DFT results

G₀W₀@HSE06 predicts that Mg₄VO₅ (I4/m) has a G0W0/HSE06 lowest spin-allowed direct bandgap of 4.31 eV, an energy separation between spin-up and spin-down conduction band minima from one-shot GW on HSE06 of 0.00 eV, a HSE06+G0W0 band gap of 4.31 eV and an energy separation between spin-up and spin-down valence band maxima from one-shot GW on HSE06 of 0.00 eV.
G₀W₀@HSE06 gives V2WO6 (P42/mnm) a G0W0/HSE06 lowest spin-allowed direct bandgap of 2.25 eV, an energy separation between spin-up and spin-down conduction band minima from one-shot GW on HSE06 of 0.00 eV, a HSE06+G0W0 band gap of 2.22 eV and an energy separation between spin-up and spin-down valence band maxima from one-shot GW on HSE06 of 0.00 eV.
G₀W₀@HSE06 predicts that Ni2GeO4 (Fd-3m) has a G0W0/HSE06 lowest spin-allowed direct bandgap of 4.78 eV, an energy separation between spin-up and spin-down conduction band minima from one-shot GW on HSE06 of 0.00 eV, a HSE06+G0W0 band gap of 4.78 eV and an energy separation between spin-up and spin-down valence band maxima from one-shot GW on HSE06 of 0.00 eV.
G₀W₀@HSE06 gives AgCr₃O₈ (C2/m) a G0W0/HSE06 lowest spin-allowed direct bandgap of 2.81 eV, an energy separation between spin-up and spin-down conduction band minima from one-shot GW on HSE06 of 0.00 eV, a HSE06+G0W0 band gap of 2.79 eV and an energy separation between spin-up and spin-down valence band maxima from one-shot GW on HSE06 of 0.00 eV.
G₀W₀@HSE06 gives Ba₂MnB₆O₁₂ (R3̄) a G0W0/HSE06 lowest spin-allowed direct bandgap of 7.00 eV, an energy separation between spin-up and spin-down conduction band minima from one-shot GW on HSE06 of 0.06 eV, a HSE06+G0W0 band gap of 6.75 eV and an energy separation between spin-up and spin-down valence band maxima from one-shot GW on HSE06 of 1.91 eV.
G₀W₀@HSE06 predicts that hexagonal cobalt(II) oxide has a G0W0/HSE06 lowest spin-allowed direct bandgap of 2.56 eV, an energy separation between spin-up and spin-down conduction band minima from one-shot GW on HSE06 of 0.00 eV, a HSE06+G0W0 band gap of 2.56 eV and an energy separation between spin-up and spin-down valence band maxima from one-shot GW on HSE06 of 0.00 eV.
G₀W₀@HSE06 gives Li₂FeF₅ (C2/c) a G0W0/HSE06 lowest spin-allowed direct bandgap of 8.05 eV, an energy separation between spin-up and spin-down conduction band minima from one-shot GW on HSE06 of 0.00 eV, a HSE06+G0W0 band gap of 8.05 eV and an energy separation between spin-up and spin-down valence band maxima from one-shot GW on HSE06 of 0.00 eV.
G₀W₀@HSE06 predicts that SrCu2O3 (Cmmm) has a G0W0/HSE06 lowest spin-allowed direct bandgap of 4.45 eV, an energy separation between spin-up and spin-down conduction band minima from one-shot GW on HSE06 of 0.00 eV, a HSE06+G0W0 band gap of 3.90 eV and an energy separation between spin-up and spin-down valence band maxima from one-shot GW on HSE06 of 0.00 eV.